First-principles data

r2SCAN+rVV10 run on octafluorocyclobutane adsorbed on hydroxylated wurtzite ZnO(0001), with 5.6 bridging OH per nm², coverage 0.92 per nm², intact (remark: the slab has an unscreened polarization field) finished: shortest adsorbate-surface F(ads)···Zn(surf) contact (non-bonded) = 2.81 Å